Calculated properties

| Compound | Space group | Method | Result |
|---|---|---|---|
| RaGdCuSe₃ | #63 | r2SCAN+rVV10 | dNN(Cu–Se) 2.46 angstrom; dNN(Gd–Se) 2.83 angstrom; dNN(Ra–Se) 3.32 angstrom |
| YIrIn₄ | #63 | DFT-r2SCAN | dNN(Ir–In) 2.70 angstrom; shortest In–In distance 3.02 angstrom; dNN(Y–Ir) 3.14 angstrom |
| C₁₃H₁₄O₄ | #2 | r2SCAN+rVV10 | dNN(H–O) 0.97 angstrom; dNN(C–H) 1.07 angstrom; shortest C–C distance 1.20 angstrom; dNN(C–O) 1.23 angstrom |
| RbLa₉Ir₄O₂₄ | #87 | DFT-r2SCAN | dNN(Ir–O) 1.90 angstrom; dNN(La–O) 2.29 angstrom; dNN(Rb–O) 2.72 angstrom |
| Sc₇Hf | #71 | DFT-r2SCAN | shortest Sc–Sc distance 2.95 angstrom; shortest Hf–Hf distance 3.18 angstrom |
| Pd₆SiSb₂ | #189 | DFT-r2SCAN | dNN(Pd–Si) 2.46 angstrom; dNN(Pd–Sb) 2.68 angstrom |
| La₆YIn₂ | #12 | DFT-r2SCAN | shortest La–La distance 3.10 angstrom; dNN(Y–In) 3.37 angstrom |
| Ti₂V₂W₃ | #166 | DFT-r2SCAN | dNN(Ti–V) 2.65 angstrom; shortest W–W distance 2.68 angstrom; dNN(V–W) 2.70 angstrom |
| SrFe2(PO4)2 | P21/c | r2SCAN+U | dNN(P–O) 1.53 angstrom; dNN(Fe–O) 2.03 angstrom; dNN(Sr–O) 2.47 angstrom |
| Sr₂NiCu₃Sn₄ | #115 | DFT-r2SCAN | dNN(Cu–Sn) 2.58 angstrom; dNN(Ni–Sn) 2.58 angstrom; dNN(Sr–Ni) 3.41 angstrom |
| ScAg₃ | #223 | DFT-r2SCAN | shortest Ag–Ag distance 2.63 angstrom; dNN(Sc–Ag) 2.94 angstrom |
| Fe₃Cr₂Sb(PO₄)₆ | #1 | r2SCAN+U | dNN(P–O) 1.50 angstrom; dNN(Fe–O) 1.92 angstrom; dNN(Sb–O) 1.92 angstrom; dNN(Cr–O) 2.07 angstrom |